Simulation summary

Within py-sc-fermi, on r2SCAN+rVV10's energies with HSE06's band edges, PtS (P4₂/mmc) (put: donor, on: anion, density: saturated, kelvin: 300, level: hse06-edges) is found to have a log10 of the free electron concentration in cm⁻³ at room temperature of 14.7, a log₁₀ of the number of donor atoms incorporated in the lattice per cubic centimeter of 14.7 and an E_C − E_F at room temperature of 0.28 eV.